Formula & Space group & System & Functional & Remark & Result \\
\hline
the aqueous cleavage of the Ge-Ge bond of GeH3-GeH3 (a cluster model of germanium) by HF & - & 3 further explicit waters, etchant at 1 mol/L, direct path with no adduct & PBE0-D3(BJ)/SMD//B3LYP-D4 & this method missed its lab check; a structure keeps a stray imaginary mode & relative free energy of the product complex (PC) at 25 °C, with the sum of the isolated reactants set to zero 43.5 kJ/mol \\
the gas-phase dissociative ionization e⁻ + CH2tBu → Me2C=CH2⁺ + CH3 + 2 e⁻ & - & parent molecule: neopentyl radical & B2GP-PLYP-D3(BJ)//ωB97X-D3(BJ) & not checked against measurements & thermodynamic energy threshold E$_{thr}$ at 0 K 9.76 eV \\
Re & P63/mmc & Al on Re's site at the I2 stacking fault on (0001) & RPBE on r2SCAN geometries & not checked against measurements; the reference site may not be converged & segregation energy at the site closest to the fault plane (negative = bound) 0.040 eV; ΔE$_{seg}$ (most favorable site near the fault, negative = segregation favored) -0.057 eV \\
loss of Cl⁻ from TaCl$_{5}$(OH$_{2}$) on gas-phase electron attachment to leave neutral TaCl$_{4}$(OH$_{2}$) & - & - & PBE0-D3(BJ)//ωB97X-D3(BJ) & not checked against measurements & thermodynamic energy threshold E$_{thr}$ at 0 K 0.15 eV \\